Simulation summary

HSE06 run on α-AlF₃, Mo_Al center finished: distance from the Mo atom to its nearest neighbour, F (charge 0) = 2.01 Å, displacement of the Mo atom from the lattice site (charge 0) = 0.00 Å, distance from the Mo atom to its nearest neighbour, F (charge -1) = 2.07 Å, displacement of the Mo atom from the lattice site (charge -1) = 0.01 Å